Simulation summary

PdSe2F in C2221 by MS-PBEl => density of states within about 0.2 eV of the Fermi level 0.493 states/eV per atom
CaSc2ZrO6 in R3, at 5 GPa by HSE03 => calculated band gap 5.91 eV
rhombohedral SrHfO3 in No. 148 by DFT (PBEsol) => static permittivity 13.2; vs measured: SrHfO3 (Pnma): static permittivity 31 (ceramic, at 1 MHz)
monoclinic Cu2CdSiSeTe3 in No. 8 by DFT-LDA => hole mass (harmonic mean over directions) 0.136 m_e, shear modulus (Hill average) 25.08 GPa, Young's modulus (Hill average) 66.37 GPa, Poisson's ratio (Hill average) 0.323, longitudinal speed of sound in a polycrystal 4.028 km/s